YPd3S4 (space group Pm-3n) / isotropic Eliashberg theory in r2SCAN / isotropic Eliashberg Tc (r2SCAN) 2.3 K
TlNaS3(001) (space group Cm) / r2SCAN+rVV10 (remark: may be polar) / E_surf 0.30 J/m^2
chalcopyrite SnBeAs2 (space group I-42d), temperature: 300, mass of: Be, mass: 65.4 / Boltzmann equation in r2SCAN, with Be's mass set to 65.4 / relative coherence contribution to the lattice thermal conductivity at 300 K (BTE, r2SCAN, one element's mass changed) 1.13 % / r2SCAN BTE 4ph share of heat-carrying phonon scattering at T = 300 K with mass substitution on one element 7.2 % / Λ50 at 300 K (phonon BTE, r2SCAN, mass of one element changed) 165.8 nm / κL along a at 300 K (BTE, r2SCAN, one element's mass modified) 20.66 W/m·K / κl,b (300 K, BTE, r2SCAN, mass substitution on one element) 20.66 W/m·K / lattice thermal conductivity along the c axis at 300 K (BTE, r2SCAN, one element's mass modified) 19.44 W/m·K
Sc2TeS2 (space group Immm) / HSE06 / computed band gap 1.52 eV
Bi2Hg (space group P-3m1) / PBEsol / formation enthalpy 0.04 eV/atom
TaGdSi (space group P4/nmm) / r2SCAN / computed band gap 0.00 eV
LiNi2O4 (space group Imma) / r2SCAN+U / bulk modulus B 148 GPa
cyclododecasulfur (sulfur) / BSE on r2SCAN / sulfur K-edge XANES linear dichroic signal 0.45 Mb / E_CBM − E_peak for the first S K-edge XANES peak (BSE) 1.8 eV
ordered In1.5Ga0.5O3 (space group R3) / HSE06 / computed band gap 3.01 eV
Bi2Sr5Te2S6 (space group P-3m1), temperature: 600, bands: hse06, doping: 19 / r2SCAN's bands fitted to HSE06's (with spin-orbit coupling) / Eg used (HSE06+SOC, < 0 for band overlap) 0.80 eV
AgCdInSe3 (space group I-42d), (110) surface / r2SCAN+rVV10 / VBM depth below vacuum 5.87 eV
Li2Si2O5 (lithium disilicate) (space group Ccc2) / HSE06 / κph(300 K) along a from HSE06 Boltzmann transport calculations 8.00 W/m·K / κ_lat along the b axis at 300 K from the phonon Boltzmann equation in HSE06 6.44 W/m·K / HSE06 lattice thermal conductivity κ_lat in the c direction at 300 K from the phonon Boltzmann equation 10.24 W/m·K / phonon mean free path at which the normalized cumulative κL reaches 0.5 (BTE with HSE06, T = 300 K) 59.0 nm / orientation-averaged phonon thermal conductivity at 300 K excluding phonon-isotope scattering (BTE with the HSE06 hybrid functional) 8.28 W/m·K / 4-phonon scattering normalised by total scattering for heat-transporting modes at 300 K (phonon Boltzmann equation, HSE06 hybrid DFT) 15.3 %
AlFeO3(11-23) (space group R-3) / r2SCAN+U / E_surf 1.61 J/m^2
CuNdOTe (space group P4/nmm) / r2SCAN+rVV10 / formation enthalpy -2.02 eV/atom
ZnYAsO(101) (space group P4/nmm) / r2SCAN / E_surf 0.94 J/m^2
Ru3Hf2Y (space group P4/mmm) / r2SCAN, with independent particles / film extinction coefficient at 193 nm 2.62 / thin-film refractive index (n) at λ = 193 nm 2.01 / thickness needed to block 193 nm light to OD 3 40 nm
Ti2PbCaO6 (space group P4/mmm) / HSE06 / V/N 11.7 Å^3/atom
VMg4O5 (space group I4/m) / r2SCAN+U / formation enthalpy -2.85 eV/atom
Sn2Sb2Se5 (space group P-3m1) / HSE06 / computed band gap 0.21 eV
ordered Mg0.6Hg0.4Se(30-2) (space group C2) / r2SCAN / E_surf 0.39 J/m^2
Sr2CuGa (space group R3m) / r2SCAN / width of the hyperbolic energy window 0.00 eV / chroma in the L*a*b* color space 5 / lightness L* 83 / CIE a* -1 / yellowness (b*) 5 / smallest principal value of ħω_p 3.24 eV
PdSrTeO6 (space group P312) / r2SCAN+rVV10 / bulk modulus B 109 GPa
RuTeSe (space group P213) / HSE06 / HSE06 frequency of the strongest IR mode 271 cm-1 / band strength A of the most intense infrared absorption with the HSE06 hybrid functional 518 km/mol per formula unit / volume-normalized sum of all IR mode intensities calculated with HSE06 12.14 km/mol per Å³ / fraction of the total IR intensity in the strongest line (HSE06) 73 % / maximum phonon frequency ω_max at Γ (HSE06, no NAC) 271 cm-1
AgMg2GaS4 (space group I-42m) / r2SCAN's bands fitted to HSE06's (with spin-orbit coupling) / HSE06 band gap of the underlying bands, including spin–orbit coupling 3.26 eV
BeTe (space group F-43m) / Boltzmann equation in r2SCAN / coherence fraction κC/(κP + κC) at 300 K from r2SCAN BTE calculations 0.23 % / κL anisotropy (max/min) at 300 K from the r²SCAN phonon BTE 1.00 / r2SCAN phonon thermal conductivity κph in the direction of poorest heat conduction at 300 K 77.3 W/m·K / average phonon broadening relative to mode frequency at 300 K from the BTE with the r2SCAN functional 0.23 % / Tr(κL)/3 at 300 K from DFT (r2SCAN) and the Boltzmann transport equation 77.28 W/m·K
WTa4(100) (space group I4/m) / PBEsol / E_surf 2.99 J/m^2
Ni4Sc3As4 (space group Immm) / r2SCAN / V/N 14.8 Å^3/atom
LiBC4N4 (space group P-43m) / r2SCAN / formation enthalpy -0.03 eV/atom
TiW3P4 (space group Pm) / PBEsol / shear modulus μ 121 GPa / elastic modulus (E) 302 GPa
Co4Fe5Ge (space group R-3m) / r2SCAN, for the best-conducting or the mean polarisation (remark: above a zero of ε1 at 1.66 eV that is too damped to count) / first plasmon energy Ep (best-conducting or mean polarisation) 16.64 eV
Na2Cs2B10O17 (space group C2/c) / r2SCAN / formation enthalpy -2.57 eV/atom
Mo2Ca3O7 (space group Cc) / an independent-particle absorption spectrum (r2SCAN+U) / photovoltaic efficiency limit for an absorber thickness of 100 nm 15.4 %